Sc3WMn8 (space group P1) by r²SCAN → log moment slope with log volume 1.22, hydrostatic bulk modulus 73.5 GPa
Mn9Au31 (space group P4/m, tetragonal) by r²SCAN → log moment slope with log volume 0.26, hydrostatic bulk modulus 141 GPa
CeHg3 (space group P6_3/mmc, hexagonal) by r²SCAN → log moment slope with log volume 0.50, hydrostatic bulk modulus 59.8 GPa
ordered Sc4.5In1.5N (space group P-3m1, trigonal) by r²SCAN → log moment slope with log volume 0.72, hydrostatic bulk modulus 90.7 GPa